Relaxed structures from a DFT study of TiF4 adsorbed on Si-terminated C54-TiSi2(111) precovered with 17.6 H per nm²

They can include metastable forms and reference structures, such as a clean host or a free molecule. Learned potentials proposed many of the starting structures, and made any amorphous part.

A slab (F4H24Si48Ti25), relaxed in rev-vdW-DF2 with the first 30 atoms held:
101
Lattice="11.8869 0 0 -3.2621 11.4608 0 0 0 25" pbc="T T F"
Si 0.07 2.651 6
Si 6.014 2.651 6
Si 2.945 6.471 6
Si 8.889 6.471 6
Si -0.123 10.292 6
Si 5.82 10.292 6
Si 3.042 1.896 6.934
Si 8.986 1.896 6.934
Si -0.026 5.716 6.934
Si 5.917 5.716 6.934
Si 2.849 9.536 6.934
Si 8.792 9.536 6.934
Ti 5.072 0.384 7.256
Ti 11.016 0.384 7.256
Ti 2.004 4.204 7.256
Ti 7.947 4.204 7.256
Ti -1.065 8.024 7.256
Ti 4.879 8.024 7.256
Ti -0.968 3.448 8.19
Ti 4.975 3.448 8.19
Ti 1.907 7.269 8.19
Ti 7.85 7.269 8.19
Ti -1.162 11.089 8.19
Ti 4.782 11.089 8.19
Si 1.062 1.936 8.512
Si 7.005 1.936 8.512
Si 3.937 5.757 8.512
Si 9.88 5.757 8.512
Si 0.868 9.577 8.512
Si 6.812 9.577 8.512
Si 4.034 1.199 9.431
Si 9.956 1.202 9.428
Si 0.939 5.031 9.392
Si 6.86 5 9.429
Si -2.094 8.833 9.432
Si 3.815 8.829 9.395
Si 2.9 3.443 9.695
Si 8.843 3.454 9.729
Si -0.136 7.254 9.712
Si 5.794 7.288 9.73
Si 2.694 11.07 9.68
Si 8.691 11.084 9.705
Si -0.04 2.625 10.635
Si 2.834 6.539 10.601
Si 5.787 10.338 10.649
Si 8.84 6.484 10.687
Si 5.865 2.69 10.783
Si -0.276 10.283 10.75
Ti 7.873 1.102 10.917
Ti 1.784 8.798 10.908
Ti 2.044 1.181 11.027
Ti -0.996 4.973 11.03
Ti 4.8 4.995 10.982
Ti 7.794 8.786 11.031
Ti 4.937 0.337 11.939
Ti 10.916 0.423 11.877
Ti 1.742 4.161 11.875
Si 3.691 10.293 11.937
Si 9.701 2.557 12.04
Ti -1.115 7.978 11.954
Ti 4.858 8.019 12.022
Ti 7.886 4.184 12.053
Si 6.703 6.426 12.053
Si 1.042 6.602 12.242
Si 3.872 2.806 12.271
Si -2.253 10.394 12.305
H 9.081 8.656 12.442
H 3.219 0.947 12.452
H -0.063 4.418 12.473
Si 3.452 5.891 13.12
Si 7.029 1.727 13.212
Si 1.03 9.341 13.236
Si 6.835 9.666 13.206
Si 1.111 1.795 13.266
H 9.023 3.302 13.312
Si 10.021 5.683 13.268
H 5.92 7.125 13.326
H 3.62 7.458 13.394
H 5.227 9.345 13.401
H 6.584 11.22 13.4
H 11.433 1.503 13.475
H 6.762 3.297 13.475
H 8.41 5.438 13.479
H -1.985 7.238 13.541
H 0.865 10.902 13.523
H 5.59 1.174 13.582
H 1.033 3.36 13.558
H -0.44 8.868 13.577
H 4.022 2.777 13.774
H -2.042 10.383 13.805
H 7.726 1.343 14.484
H 3.807 5.452 14.523
H 1.703 8.927 14.508
H 1.68 1.356 14.579
H -1.361 5.218 14.601
H 7.324 9.237 14.557
F -2.228 8.475 15.982
F -0.419 10.73 16.124
F 8.591 11.171 16.263
Ti -1.968 10.082 16.661
F -1.911 9.923 18.41

A slab (F4H24Si48Ti25), relaxed in rev-vdW-DF2 with the first 30 atoms held:
101
Lattice="11.8869 0 0 -3.2621 11.4608 0 0 0 25" pbc="T T F"
Si 0.07 2.651 6
Si 6.014 2.651 6
Si 2.945 6.471 6
Si 8.889 6.471 6
Si -0.123 10.292 6
Si 5.82 10.292 6
Si 3.042 1.896 6.934
Si 8.986 1.896 6.934
Si -0.026 5.716 6.934
Si 5.917 5.716 6.934
Si 2.849 9.536 6.934
Si 8.792 9.536 6.934
Ti 5.072 0.384 7.256
Ti 11.016 0.384 7.256
Ti 2.004 4.204 7.256
Ti 7.947 4.204 7.256
Ti -1.065 8.024 7.256
Ti 4.879 8.024 7.256
Ti -0.968 3.448 8.19
Ti 4.975 3.448 8.19
Ti 1.907 7.269 8.19
Ti 7.85 7.269 8.19
Ti -1.162 11.089 8.19
Ti 4.782 11.089 8.19
Si 1.062 1.936 8.512
Si 7.005 1.936 8.512
Si 3.937 5.757 8.512
Si 9.88 5.757 8.512
Si 0.868 9.577 8.512
Si 6.812 9.577 8.512
Si 4.033 1.199 9.432
Si 9.956 1.202 9.426
Si 0.939 5.031 9.393
Si 6.86 5 9.429
Si -2.093 8.833 9.431
Si 3.814 8.829 9.396
Si 2.897 3.444 9.694
Si 8.843 3.455 9.727
Si -0.135 7.255 9.714
Si 5.794 7.288 9.73
Si 2.694 11.07 9.68
Si 8.692 11.084 9.705
Si -0.039 2.625 10.634
Si 2.833 6.54 10.6
Si 5.786 10.337 10.649
Si 8.841 6.484 10.688
Si 5.869 2.691 10.778
Si -0.281 10.282 10.752
Ti 7.874 1.102 10.914
Ti 1.783 8.8 10.912
Ti 2.045 1.182 11.029
Ti -0.994 4.974 11.033
Ti 4.8 4.996 10.985
Ti 7.794 8.786 11.029
Ti 4.934 0.338 11.936
Ti 10.912 0.423 11.873
Ti 1.742 4.159 11.879
Si 3.691 10.296 11.94
Si 9.7 2.557 12.037
Ti 7.886 4.184 12.05
Ti -1.115 7.978 11.957
Ti 4.863 8.023 12.024
Si 6.704 6.426 12.052
Si 1.043 6.601 12.244
Si 3.873 2.806 12.261
Si -2.255 10.396 12.311
H 9.079 8.658 12.434
H 3.213 0.94 12.46
H -0.064 4.41 12.477
Si 3.449 5.904 13.118
Si 7.032 1.733 13.205
Si 1.025 9.344 13.242
Si 6.846 9.668 13.208
Si 1.102 1.78 13.268
H 9.021 3.301 13.31
Si 10.017 5.68 13.27
H 5.92 7.123 13.326
H 3.622 7.471 13.391
H 5.243 9.339 13.411
H 6.584 11.222 13.394
H 11.418 1.506 13.462
H 6.762 3.302 13.461
H 8.406 5.437 13.479
H 0.859 10.904 13.526
H 5.59 1.183 13.57
H 1.035 3.345 13.565
H -1.987 7.237 13.551
H -0.443 8.869 13.585
H 4.021 2.78 13.77
H -2.046 10.381 13.806
H 7.717 1.352 14.485
H 3.807 5.476 14.521
H 1.703 8.932 14.512
H 1.64 1.311 14.583
H -1.366 5.213 14.604
H 7.355 9.256 14.56
F 4.166 1.018 15.999
F 5.56 3.561 15.977
F 2.647 3.497 16.184
Ti 4.157 2.681 16.583
F 4.283 2.628 18.335

A slab (F4H24Si48Ti25), relaxed in rev-vdW-DF2 with the first 30 atoms held:
101
Lattice="11.8869 0 0 -3.2621 11.4608 0 0 0 25" pbc="T T F"
Si 0.07 2.651 6
Si 6.014 2.651 6
Si 2.945 6.471 6
Si 8.889 6.471 6
Si -0.123 10.292 6
Si 5.82 10.292 6
Si 3.042 1.896 6.934
Si 8.986 1.896 6.934
Si -0.026 5.716 6.934
Si 5.917 5.716 6.934
Si 2.849 9.536 6.934
Si 8.792 9.536 6.934
Ti 5.072 0.384 7.256
Ti 11.016 0.384 7.256
Ti 2.004 4.204 7.256
Ti 7.947 4.204 7.256
Ti -1.065 8.024 7.256
Ti 4.879 8.024 7.256
Ti -0.968 3.448 8.19
Ti 4.975 3.448 8.19
Ti 1.907 7.269 8.19
Ti 7.85 7.269 8.19
Ti -1.162 11.089 8.19
Ti 4.782 11.089 8.19
Si 1.062 1.936 8.512
Si 7.005 1.936 8.512
Si 3.937 5.757 8.512
Si 9.88 5.757 8.512
Si 0.868 9.577 8.512
Si 6.812 9.577 8.512
Si 4.033 1.198 9.431
Si 9.956 1.202 9.428
Si 0.939 5.031 9.393
Si 6.861 5 9.427
Si -2.093 8.833 9.431
Si 3.815 8.83 9.396
Si 2.898 3.443 9.695
Si 8.844 3.454 9.728
Si -0.135 7.255 9.715
Si 5.794 7.288 9.729
Si 2.694 11.07 9.682
Si 8.691 11.084 9.705
Si -0.04 2.625 10.635
Si 2.835 6.542 10.6
Si 8.841 6.484 10.686
Si 5.786 10.337 10.65
Si 5.866 2.689 10.779
Si -0.279 10.282 10.752
Ti 7.873 1.102 10.918
Ti 1.783 8.8 10.914
Ti 2.042 1.181 11.024
Ti -0.995 4.974 11.034
Ti 4.802 4.994 10.978
Ti 7.794 8.787 11.028
Ti 4.936 0.337 11.94
Ti 10.914 0.423 11.876
Ti 1.743 4.161 11.879
Si 3.691 10.295 11.943
Si 9.701 2.558 12.041
Ti 7.884 4.183 12.048
Si 6.704 6.427 12.045
Ti -1.117 7.978 11.957
Ti 4.861 8.021 12.022
Si 1.039 6.6 12.238
Si 3.873 2.802 12.262
Si -2.253 10.395 12.309
H 3.213 0.942 12.448
H 9.077 8.656 12.434
H -0.064 4.409 12.476
Si 3.461 5.885 13.105
Si 7.025 1.732 13.213
Si 1.025 9.338 13.242
Si 6.847 9.664 13.21
Si 1.116 1.783 13.27
H 9.018 3.303 13.312
Si 10.01 5.679 13.269
H 5.92 7.132 13.31
H 3.63 7.446 13.405
H 5.243 9.335 13.412
H 6.585 11.218 13.397
H 11.435 1.501 13.472
H 6.759 3.304 13.467
H 8.4 5.439 13.471
H 0.859 10.9 13.532
H 5.586 1.181 13.583
H 1.042 3.349 13.563
H -1.992 7.236 13.551
H -0.443 8.866 13.586
H 4.012 2.771 13.763
H -2.046 10.38 13.804
H 7.721 1.356 14.488
H 3.84 5.438 14.507
H 1.701 8.926 14.513
H 1.671 1.331 14.586
H -1.378 5.211 14.604
H 7.355 9.249 14.562
F 6.528 5.988 15.582
F 5.205 3.434 16.034
Ti 5.562 5.025 16.704
F 4.104 5.874 17.207
F 6.544 4.773 18.14

A slab (F4H24Si48Ti25), relaxed in rev-vdW-DF2 with the first 30 atoms held:
101
Lattice="11.8869 0 0 -3.2621 11.4608 0 0 0 25" pbc="T T F"
Si 0.07 2.651 6
Si 6.014 2.651 6
Si 2.945 6.471 6
Si 8.889 6.471 6
Si -0.123 10.292 6
Si 5.82 10.292 6
Si 3.042 1.896 6.934
Si 8.986 1.896 6.934
Si -0.026 5.716 6.934
Si 5.917 5.716 6.934
Si 2.849 9.536 6.934
Si 8.792 9.536 6.934
Ti 5.072 0.384 7.256
Ti 11.016 0.384 7.256
Ti 2.004 4.204 7.256
Ti 7.947 4.204 7.256
Ti -1.065 8.024 7.256
Ti 4.879 8.024 7.256
Ti -0.968 3.448 8.19
Ti 4.975 3.448 8.19
Ti 1.907 7.269 8.19
Ti 7.85 7.269 8.19
Ti -1.162 11.089 8.19
Ti 4.782 11.089 8.19
Si 1.062 1.936 8.512
Si 7.005 1.936 8.512
Si 3.937 5.757 8.512
Si 9.88 5.757 8.512
Si 0.868 9.577 8.512
Si 6.812 9.577 8.512
Si 4.033 1.199 9.431
Si 9.957 1.202 9.427
Si 0.94 5.031 9.392
Si 6.86 4.999 9.429
Si -2.094 8.833 9.431
Si 3.815 8.829 9.396
Si 2.899 3.443 9.695
Si 8.844 3.454 9.729
Si -0.135 7.255 9.713
Si 5.795 7.287 9.731
Si 2.694 11.07 9.681
Si 8.692 11.084 9.706
Si -0.04 2.625 10.635
Si 2.834 6.541 10.601
Si 8.841 6.483 10.687
Si 5.787 10.337 10.65
Si 5.865 2.691 10.782
Si -0.28 10.282 10.751
Ti 7.873 1.102 10.915
Ti 1.783 8.8 10.912
Ti 2.043 1.181 11.026
Ti -0.993 4.974 11.032
Ti 4.8 4.996 10.984
Ti 7.794 8.787 11.029
Ti 4.934 0.337 11.939
Ti 10.915 0.423 11.876
Ti 1.741 4.159 11.877
Si 3.692 10.296 11.941
Si 9.7 2.556 12.041
Ti 7.886 4.184 12.048
Ti -1.116 7.978 11.956
Ti 4.861 8.021 12.024
Si 6.704 6.427 12.052
Si 1.043 6.601 12.243
Si 3.873 2.806 12.268
Si -2.253 10.395 12.31
H 9.079 8.657 12.434
H 3.213 0.943 12.451
H -0.066 4.411 12.476
Si 3.45 5.895 13.12
Si 7.03 1.717 13.206
Si 1.023 9.339 13.24
Si 6.847 9.663 13.211
Si 1.113 1.783 13.271
H 9.021 3.304 13.31
Si 10.022 5.681 13.267
H 5.917 7.128 13.318
H 3.626 7.461 13.399
H 5.244 9.335 13.413
H 6.586 11.218 13.398
H 11.432 1.501 13.471
H 6.77 3.298 13.469
H 8.41 5.434 13.471
H -1.992 7.237 13.547
H 0.856 10.9 13.53
H 5.588 1.178 13.581
H 1.037 3.349 13.562
H -0.445 8.866 13.585
H 4.019 2.775 13.77
H -2.045 10.381 13.805
H 7.719 1.346 14.486
H 3.788 5.456 14.527
H 1.699 8.928 14.512
H 1.668 1.332 14.587
H -1.367 5.219 14.604
H 7.356 9.25 14.562
F 6.622 5.971 15.661
F 5.5 3.33 16.09
F 8.353 3.747 16.254
Ti 6.77 4.458 16.556
F 6.621 4.8 18.274
